Computed values

formula; functional; remark; bond dissociation enthalpy at 298 K [kJ/mol]
gas-phase reaction NbF5(AsH3) → NbF5 + AsH3; r²SCAN-D4//PBE0-D3(BJ); not checked against measurements; 33.2
the gas-phase reaction TiF(NMe2)3 → TiF(NMe2)2 + NMe2; ωB97M(2)//PBE0-D3(BJ); not checked against measurements; 335.7